RhCl(CO)$_2$ adsorbed on Zn-precovered Rh(111) with 15.9 Zn atoms per nm², A = 1.01 nm² by optB88-vdW//rev-vdW-DF2 (remark: the same calculation in rev-vdW-DF2 missed its lab check on clean surfaces; it may split as it lands) => energy of adsorption (negative = exothermic) -2.28 eV, change in E$_{ads}$ with respect to the pristine surface (positive = less strongly bound) 1.25 eV
SiH2I2 adsorbed on Si-terminated CoSi2(111) precovered with 6.3 I per nm², 1.12 nm² cell by r2SCAN+rVV10//rev-vdW-DF2 (remark: the same calculation in rev-vdW-DF2 missed its lab check on clean surfaces; the layer has a lower arrangement that the search missed) => energy of adsorption (negative = exothermic) -0.66 eV, change in E$_{ads}$ with respect to the pristine surface (positive = less strongly bound) -0.13 eV
H$_2$ on Si(110) terminated by one H atom per surface Si atom, coverage 0.80 × 10¹⁴ cm⁻², molecular state by HSE06-D3//r2SCAN+rVV10 (remark: not checked against measurements) => adsorption energy, defined as E(adsorbate/surface) − E(surface) − E(free adsorbate) -0.05 eV
BCl$_3$ adsorbed on hydroxylated monoclinic ZrO$_2$(-111), with 2.3 terminal OH, 2.3 bridging OH and 2.3 H$_2$O per nm², coverage 0.75 × 10¹⁴ cm⁻², molecular state by r2SCAN+rVV10 (remark: not checked against measurements; a bond of the surface opens) => adsorption energy, defined as E(adsorbate/surface) − E(surface) − E(free adsorbate) -2.16 eV
Mo(N(CH$_3$)$_2$)4 adsorbed on Al-precovered Mo(110) (14.3 Al/nm²), A = 1.75 nm² by rev-vdW-DF2 (remark: this method missed its lab check on clean surfaces) => energy of adsorption (negative = exothermic) -1.02 eV
BF$_3$ on the bare (111) surface of bixbyite In$_2$O$_3$, coverage 0.56 × 10¹⁴ cm⁻², molecular state by r2SCAN+rVV10 (remark: not checked against measurements) => adsorption energy, defined as E(adsorbate/surface) − E(surface) − E(free adsorbate) -2.08 eV
SiHCl3 adsorbed on Si-terminated C54-TiSi2(111) precovered with 8.8 CH3 per nm², 1.36 nm² cell by r2SCAN+rVV10//rev-vdW-DF2 (remark: the same calculation in rev-vdW-DF2 missed its lab check on clean surfaces; the surface itself rearranges; may include a further rebuilding of the surface) => energy of adsorption (negative = exothermic) -0.40 eV
AsH$_3$/fluorinated rutile-TiO$_2$(110) (F_t 5.2 nm⁻², F_br 5.2 nm⁻²), coverage 0.87 × 10¹⁴ cm⁻², molecular state by r2SCAN+rVV10 (remark: not checked against measurements; depends on the slab's thickness; the surface is metastable, as it has a lower form) => adsorption energy, defined as E(adsorbate/surface) − E(surface) − E(free adsorbate) -0.20 eV
Al(N(CH3)2)3 adsorbed on Al/Cu-terminated η2-CuAl(001) (axes b < c < a) by optB88-vdW//rev-vdW-DF2 (remark: the same calculation in rev-vdW-DF2 missed its lab check) => energy of adsorption (negative = exothermic) -3.15 eV, reaction energy to form it from solid aluminum and gaseous CH$_4$, NH$_3$ and H$_2$ 1.48 eV
Al(CH3CH(CH2)CH3)3 adsorbed on Al-terminated θ-CuAl2(001) precovered with 1.6 Me-amd per nm², 1.83 nm² cell, Me-amd: N,N'-dimethylacetamidinate by optB88-vdW//rev-vdW-DF2 (remark: the same calculation in rev-vdW-DF2 missed its lab check on clean surfaces) => energy of adsorption (negative = exothermic) -1.83 eV
atomic F adsorbed on Si-terminated tetragonal WSi2(112) precovered with 4.8 Cl per nm², 1.24 nm² cell by rev-vdW-DF2 (remark: this method missed its lab check on clean surfaces; the surface itself rearranges; the layer rearranges into a higher form than its reference, and a lower one may exist) => energy of adsorption (negative = exothermic) -4.93 eV, change in E$_{ads}$ with respect to the pristine surface (positive = less strongly bound) 0.72 eV
MoO2Cl2 adsorbed on GaN(10-10), with one NH2 on each top Ga and one H on each top N, coverage 1.01 per nm², intact by r2SCAN+rVV10 (remark: not checked against measurements) => adsorption energy, defined as E(adsorbate/surface) − E(surface) − E(free adsorbate) -1.74 eV
W(NtBu)2(NMe2)2 adsorbed on bare Ta(110), coverage 0.81 per nm², intact by rev-vdW-DF2 (remark: the same calculation in r2SCAN+rVV10 missed its lab check; at best metastable, as a reacted form is lower in r2SCAN+rVV10) => adsorption energy, defined as E(adsorbate/surface) − E(surface) − E(free adsorbate) -4.33 eV
CO adsorbed on hydroxylated α-Al2O3(0001), with 5.1 terminal OH and 5.1 bridging OH per nm², coverage 0.73 per nm², intact by rev-vdW-DF2//r2SCAN+rVV10 (remark: not checked against measurements) => adsorption energy, defined as E(adsorbate/surface) − E(surface) − E(free adsorbate) -0.25 eV
N2 adsorbed on bare In0.5Ga0.5As(110), coverage 0.69 per nm², intact by RPBE-D3//r2SCAN+rVV10 (remark: the same calculation in r2SCAN+rVV10 missed its lab check; the alloy is an ordered stand-in) => adsorption energy, defined as E(adsorbate/surface) − E(surface) − E(free adsorbate) -0.12 eV
TiI4 adsorbed on Al-terminated γ-TiAl(110) precovered with 17.5 Al per nm², A = 1.37 nm² by r2SCAN+rVV10//rev-vdW-DF2 (remark: the same calculation in rev-vdW-DF2 missed its lab check on clean surfaces; the energy of spin polarization is rev-vdW-DF2's; an adsorbed state may be short-lived; it may split as it lands; the slab's lower magnetic state isn't used) => energy of adsorption (negative = exothermic) -2.27 eV
H$_2$* on Al-terminated D0₂₃ (tI16) ZrAl$_3$(110) by rev-vdW-DF2 (remark: this method missed its lab check) => energy of adsorption (negative = exothermic) -0.06 eV
Si3H8 adsorbed on Si-terminated PtSi(011) (axes b < a < c) precovered with 4.4 PF3 per nm², A = 1.58 nm² by optB88-vdW//rev-vdW-DF2 (remark: the same calculation in rev-vdW-DF2 missed its lab check on clean surfaces; the layer has a lower arrangement that the search missed; the search may have missed a lower arrangement of the layer) => energy of adsorption (negative = exothermic) -0.73 eV, change in E$_{ads}$ with respect to the pristine surface (positive = less strongly bound) -0.14 eV
TaCl$_5$ adsorption on fluorinated bixbyite Y$_2$O$_3$(111), bridging F coverage 3.1 nm⁻², coverage 0.52 × 10¹⁴ cm⁻², molecular state by HSE06-D3//r2SCAN+rVV10 (remark: not checked against measurements) => adsorption energy, defined as E(adsorbate/surface) − E(surface) − E(free adsorbate) -3.51 eV
Si$_2$H$_6$ on δ-Ni$_2$Si(100) in the b < a < c setting, Ni-terminated, precovered with Si (13.4 nm⁻²), A = 1.05 nm² by rev-vdW-DF2 (remark: this method missed its lab check on clean surfaces) => energy of adsorption (negative = exothermic) -0.45 eV
CO on Ge(111) terminated by one Cl atom per surface Ge atom, coverage 0.80 × 10¹⁴ cm⁻², molecular state by r2SCAN+rVV10 (remark: not checked against measurements) => adsorption energy, defined as E(adsorbate/surface) − E(surface) − E(free adsorbate) -0.09 eV
AlH3(N(CH3)3) adsorbed on Al-terminated RuAl(100) precovered with 1.9 chd per nm², 1.61 nm² cell, chd: 1,3-cyclohexadiene by RPBE//rev-vdW-DF2 (remark: the same calculation in rev-vdW-DF2 missed its lab check on clean surfaces) => energy of adsorption (negative = exothermic) -1.16 eV
atomic N adsorbed on bare zinc-blende ZnS(110), coverage 0.82 per nm² by rev-vdW-DF2//r2SCAN+rVV10 (remark: the same calculation in r2SCAN+rVV10 missed its lab check; a bond of the surface opens) => adsorption energy, defined as E(adsorbate/surface) − E(surface) − E(free adsorbate) -2.52 eV, adsorption energy using one-half the total energy of free N$_2$ as the zero 2.64 eV
CH$_4$/fluorinated rutile-GeO$_2$(110) (F_t 5.6 nm⁻², F_br 5.6 nm⁻²), coverage 0.93 × 10¹⁴ cm⁻², molecular state by r2SCAN+rVV10 (remark: not checked against measurements; depends on the slab's thickness) => adsorption energy, defined as E(adsorbate/surface) − E(surface) − E(free adsorbate) -0.15 eV
SiHCl$_3$ on CO-precovered (8.1 nm⁻²) Si-terminated tetragonal MoSi$_2$(112), A = 1.24 nm² by rev-vdW-DF2 (remark: this method missed its lab check on clean surfaces; the surface itself rearranges; the layer rearranges into a lower form than its reference; an adsorbed state may be short-lived; the layer has a lower arrangement that the search missed; may include a further rebuilding of the surface) => energy of adsorption (negative = exothermic) -0.41 eV, change in E$_{ads}$ with respect to the pristine surface (positive = less strongly bound) -0.01 eV
CO$_2$ adsorbed on the Si-terminated HfSi(210) surface (b < c < a) by rev-vdW-DF2 (remark: this method missed its lab check) => energy of adsorption (negative = exothermic) -1.38 eV, E$_f$ [H$_2$O(g)/CH$_4$(g)/H$_2$(g) reference] 0.60 eV
H2O adsorbed on Si-terminated IrSi(011) (axes b < a < c) precovered with 5.1 OH per nm², 1.57 nm² cell by rev-vdW-DF2 (remark: this method missed its lab check on clean surfaces) => energy of adsorption (negative = exothermic) -0.71 eV
Ir(CH2CHCH2)(CO)3 adsorbed on Ir(100) by RPBE//rev-vdW-DF2 (remark: the same calculation in rev-vdW-DF2 missed its lab check) => energy of adsorption (negative = exothermic) -2.99 eV, reaction energy to form it from solid iridium and gaseous CH$_4$, H$_2$O and H$_2$ 6.93 eV
IrCl(CO)$_3$(ads) on (Al,Ir)-terminated IrAl(110) with CH$_3$CH(CH$_2$)CH$_3$(ads) already present at 2.0 nm⁻², A = 1.02 nm² by RPBE//rev-vdW-DF2 (remark: the same calculation in rev-vdW-DF2 missed its lab check on clean surfaces; a bond is so stretched that an adsorbate may be little more than its pieces; an adsorbed state may be short-lived; it may split as it lands) => energy of adsorption (negative = exothermic) -1.49 eV
CoCp(CO)2 adsorbed on amorphous HfO2 with 6.7 F per nm², coverage 0.84 × 10¹⁴ cm⁻², molecular state by rev-vdW-DF2//r2SCAN+rVV10 (remark: not checked against measurements; one small patch, and a learned potential made the glass; the surface is metastable, as it has a lower form) => adsorption energy, defined as E(adsorbate/surface) − E(surface) − E(free adsorbate) -1.00 eV
Ni(dmap)2 adsorbed on Al/Ni-terminated NiAl(110) precovered with 21.9 Ni per nm², 1.64 nm² cell, dmap: 1-dimethylamino-2-propoxide by RPBE//rev-vdW-DF2 (remark: the same calculation in rev-vdW-DF2 missed its lab check on clean surfaces; may include the slab's own magnetism) => energy of adsorption (negative = exothermic) -0.51 eV
AlH$_3$ on Pt(111) by rev-vdW-DF2 (remark: this method missed its lab check) => energy of adsorption (negative = exothermic) -3.54 eV, ΔE$_{form}$ with Al(s) and H$_2$(g) as reference states -2.16 eV